DFT results

Compound & System & Theory & Remark & Result \\
\hline
tetragonal (P42/nmc) HfO2 doped with Si on 6.25% of the cation sites, plus uncompensated vacancies on 1.56% of the O sites & cell and ions relaxed to zero stress, single Hf30Si2O63 SQS cell & r²SCAN+rVV10 & the tetragonal cell is distorted, and is tetragonal only on average & effective number of nearest neighbors of Si 4.0; mean bond length around Si 1.670 Å; effective number of nearest neighbors of Hf 6.4; mean bond length around Hf 2.125 Å; effective number of nearest neighbors of O 3.0; mean bond length around O 2.065 Å \\
Ti-doped 2H-MoSe2 monolayer (free-standing) with Ti replacing Mo and a neighbouring adsorbed H atom & - & rev-vdW-DF2 & the same atoms are lower as another defect; not checked against measurements & formation energy when neutral (from hcp Ti, H2 gas and bcc Mo) 0.19 eV \\